Computed values

Crystal	Space group	Case	Functional	Remark	Relative total energy (I41md phase taken as zero) [meV/atom]
NbP (niobium phosphide)	No. 194	initial structure: NiAs type	WC	doubtful: it includes the strain energy of another functional's geometry	54.91